Simulation summary

monoclinic ZnInGaSnN₄ [Pm] by DFT (LDA) (remark: doubtful: it includes the strain energy of another functional's geometry) → energy relative to the composition-weighted average of ZnGa₂SnN₄ and ZnIn₂SnN₄ in their Pmm2 forms 5.911 meV/atom